Task: estimate the r2SCAN, with independent particles result for Mn3FeGe2 in Amm2 (gap: HSE06, wavelength: 365, period: 100, width: 30, height: 150).
Answer: film's refractive index n at 365 nm 2.61 and film's extinction coefficient k at 365 nm 2.46

Task: estimate the r2SCAN+rVV10, with independent particles result for MgZnSn2As4 in I-4 (gap: own, wavelength: 365, period: 100, width: 30, height: 150).
Answer: film's refractive index n at 365 nm 3.61 and film's extinction coefficient k at 365 nm 1.47

Q: What does PBEsol, with independent particles give for Cu₂HfGa in No. 194 (gap: HSE06, wavelength: 365, period: 100, width: 30, height: 150)?
A: The film's refractive index n at 365 nm is 2.90 and the film's extinction coefficient k at 365 nm is 2.82.

Q: What does PBEsol, with independent particles give for Mg₆Cu₁₆Si₇ in No. 225 (gap: HSE06, wavelength: 365, period: 100, width: 30, height: 150)?
A: The film's refractive index n at 365 nm is 1.72 and the film's extinction coefficient k at 365 nm is 3.41.

Q: What does r2SCAN, with independent particles give for Sc₂Zr₃Ge₄ in No. 62 (gap: HSE06, wavelength: 365, period: 100, width: 30, height: 150)?
A: The film's refractive index n at 365 nm is 2.75 and the film's extinction coefficient k at 365 nm is 2.24.

Q: What does r2SCAN with the gap of VASP's r2SCAN, with independent particles give for Ba₂Ir₃O₈ in No. 12 (gap: own, wavelength: 365, period: 100, width: 30, height: 150)?
A: The film's refractive index n at 365 nm is 2.49 and the film's extinction coefficient k at 365 nm is 0.57.

Q: What does r2SCAN+rVV10, with independent particles give for MnIrO4 in I41md (gap: own, wavelength: 365, period: 100, width: 30, height: 150)?
A: The film's refractive index n at 365 nm is 2.53 and the film's extinction coefficient k at 365 nm is 1.16.

Q: What does PBEsol, with independent particles give for Pr2Zn7Al in P-4m2 (gap: HSE06, wavelength: 365, period: 100, width: 30, height: 150)?
A: The film's refractive index n at 365 nm is 2.70 and the film's extinction coefficient k at 365 nm is 2.94.

Task: estimate the r2SCAN, with independent particles result for BaNiS₂ in No. 129 (gap: HSE06, wavelength: 365, period: 100, width: 30, height: 150).
Answer: film's refractive index n at 365 nm 2.41 and film's extinction coefficient k at 365 nm 0.87

Q: What does PBEsol, with independent particles give for Sc3Co4P4 in Immm (gap: HSE06, wavelength: 365, period: 100, width: 30, height: 150)?
A: The film's refractive index n at 365 nm is 2.67 and the film's extinction coefficient k at 365 nm is 2.33.

Q: What does PBEsol, with independent particles give for Tl₃O₄ in No. 227 (gap: HSE06, wavelength: 365, period: 100, width: 30, height: 150)?
A: The film's refractive index n at 365 nm is 2.33 and the film's extinction coefficient k at 365 nm is 0.53.

Q: What does PBEsol, with independent particles give for TaSiAs in No. 129 (gap: HSE06, wavelength: 365, period: 100, width: 30, height: 150)?
A: The film's refractive index n at 365 nm is 3.70 and the film's extinction coefficient k at 365 nm is 3.17.

Q: What does PBEsol, with independent particles give for Y₄AgHg₃ in No. 139 (gap: HSE06, wavelength: 365, period: 100, width: 30, height: 150)?
A: The film's refractive index n at 365 nm is 2.13 and the film's extinction coefficient k at 365 nm is 2.67.

Task: estimate the r2SCAN+U, with independent particles result for Sr12Co10O27 in P1 (gap: own, wavelength: 365, period: 100, width: 30, height: 150).
Answer: film's refractive index n at 365 nm 2.48 and film's extinction coefficient k at 365 nm 0.46

Q: What does r2SCAN with the gap of VASP's r2SCAN, with independent particles give for Tl₂Ru₂O₇ in No. 227 (gap: own, wavelength: 365, period: 100, width: 30, height: 150)?
A: The film's refractive index n at 365 nm is 2.45 and the film's extinction coefficient k at 365 nm is 1.79.

Q: What does r2SCAN, with independent particles give for TiNb₂C₃ in No. 12 (gap: HSE06, wavelength: 365, period: 100, width: 30, height: 75)?
A: The film's refractive index n at 365 nm is 3.76 and the film's extinction coefficient k at 365 nm is 2.52.

Q: What does r2SCAN+rVV10, with independent particles give for Ba3Sn2 in P43212 (gap: own, wavelength: 365, period: 100, width: 30, height: 150)?
A: The film's refractive index n at 365 nm is 2.20 and the film's extinction coefficient k at 365 nm is 2.39.

Task: estimate the r2SCAN, with independent particles result for InRuO₄ in No. 13 (gap: own, wavelength: 365, period: 100, width: 30, height: 150).
Answer: film's refractive index n at 365 nm 2.39 and film's extinction coefficient k at 365 nm 1.21

Q: What does r2SCAN, with independent particles give for LiLa2RuO6 in P21/c (gap: own, wavelength: 365, period: 100, width: 30, height: 150)?
A: The film's refractive index n at 365 nm is 2.27 and the film's extinction coefficient k at 365 nm is 0.79.

Task: estimate the PBEsol, with independent particles result for HfTiAl in No. 194 (gap: HSE06, wavelength: 365, period: 100, width: 30, height: 150).
Answer: film's refractive index n at 365 nm 2.65 and film's extinction coefficient k at 365 nm 2.99

Q: What does r2SCAN, with independent particles give for Re₂N in No. 194 (gap: HSE06, wavelength: 365, period: 100, width: 30, height: 125)?
A: The film's refractive index n at 365 nm is 3.91 and the film's extinction coefficient k at 365 nm is 2.45.

Q: What does r2SCAN+rVV10, with independent particles give for Fe₅B₂ in No. 15 (gap: HSE06, wavelength: 365, period: 100, width: 30, height: 150)?
A: The film's refractive index n at 365 nm is 2.35 and the film's extinction coefficient k at 365 nm is 2.66.

Task: estimate the r2SCAN+rVV10, with independent particles result for MnGa₂ in No. 2 (gap: HSE06, wavelength: 365, period: 100, width: 30, height: 150).
Answer: film's refractive index n at 365 nm 2.98 and film's extinction coefficient k at 365 nm 3.44

Task: estimate the r2SCAN+rVV10, with independent particles result for VMo₂O₆ in No. 136 (gap: HSE06, wavelength: 365, period: 100, width: 30, height: 150).
Answer: film's refractive index n at 365 nm 3.05 and film's extinction coefficient k at 365 nm 1.24

Q: What does r2SCAN+U with the gap of VASP's G0W0@r2SCAN, with independent particles give for inverse trirutile Cr2WO6 in P42/mnm (gap: G0W0, wavelength: 365, period: 100, width: 30, height: 150)?
A: The film's refractive index n at 365 nm is 2.98 and the film's extinction coefficient k at 365 nm is 0.76.

Task: estimate the r2SCAN+U with the gap of VASP's G0W0@r2SCAN, with independent particles result for Sr₂Mn₂O₅ in No. 55 (gap: G0W0, wavelength: 365, period: 100, width: 30, height: 150).
Answer: film's refractive index n at 365 nm 2.83 and film's extinction coefficient k at 365 nm 0.82

Q: What does PBEsol, with independent particles give for HfAu in P4/nmm (gap: HSE06, wavelength: 365, period: 100, width: 30, height: 150)?
A: The film's refractive index n at 365 nm is 2.33 and the film's extinction coefficient k at 365 nm is 2.95.

Q: What does r2SCAN+rVV10, with independent particles give for BeCdSn₂As₄ in No. 121 (gap: own, wavelength: 365, period: 100, width: 30, height: 150)?
A: The film's refractive index n at 365 nm is 4.04 and the film's extinction coefficient k at 365 nm is 1.65.

Q: What does r2SCAN, with independent particles give for Y₃IrGa₃ in No. 63 (gap: HSE06, wavelength: 365, period: 100, width: 30, height: 150)?
A: The film's refractive index n at 365 nm is 2.23 and the film's extinction coefficient k at 365 nm is 1.80.

Task: estimate the r2SCAN+U with the gap of HSE06, with independent particles result for Li4Ni3Ti3Nb2O16 in P1 (gap: HSE06, wavelength: 365, period: 100, width: 30, height: 150).
Answer: film's refractive index n at 365 nm 2.27 and film's extinction coefficient k at 365 nm 0.00

Q: What does PBEsol, with independent particles give for rock salt scandium monobismuthide (gap: HSE06, wavelength: 365, period: 100, width: 30, height: 150)?
A: The film's refractive index n at 365 nm is 2.41 and the film's extinction coefficient k at 365 nm is 2.99.

Q: What does r2SCAN, with independent particles give for TlNi₃O₆ in No. 63 (gap: own, wavelength: 365, period: 100, width: 30, height: 150)?
A: The film's refractive index n at 365 nm is 2.37 and the film's extinction coefficient k at 365 nm is 1.69.